Computed values

dissociation of adsorbed HCOOH into adsorbed CHOH and O on Ru(10-11) by harmonic transition-state theory on r²SCAN+rVV10//rev-vdW-DF2 (remark: the same calculation in rev-vdW-DF2 missed its lab check on barriers) -> log10 of the forward rate constant in s⁻¹ (200 °C) 6.9, log10 of the forward rate constant in s⁻¹ (300 °C) 8.1, log10 of the forward rate constant in s⁻¹ (400 °C) 8.9, log10 of the backward rate constant in s⁻¹ (300 °C, per site at unit coverages) 1.1, log10 of the reaction probability per collision from the gas (300 °C) 0.0
InCl₃ at the mono-H-terminated Si(111) surface, one H per topmost Si, molecular adsorbate, areal density 0.87 nm⁻² by RPBE-D3//r²SCAN+rVV10 (remark: not checked against measurements; counts from the monomer, though the vapour can be largely dimers) -> adsorption energy (negative if bound) -0.56 eV